{"formula": "hydroxylated monoclinic HfO₂ (1̄11) facet with 2.3 terminal OH and 2.3 μ-OH groups per nm²", "case": "surface Hf atom (bonded to 6 O, and to O of the adsorbate; 1.8 Å below the adsorbate-free surface's top heavy atom; one of 2 alike) beside the adsorbed product of the step O-H* + SiPh(OMe)3 → O-SiPh(OMe)2* + MeOH, at a coverage of 0.76/nm²", "xc": "PBEsol ΔSCF on r2SCAN+rVV10 geometries", "remark": "its lab check passed, but had no case like this; its calibration, in a metal, may not carry over; the product may have lower forms; less sure for a transition metal in a compound", "core-level Hf 4f7/2 binding energy (from the vacuum level of the adsorbate-free surface, calibrated to one measured line) [eV]": 21.02}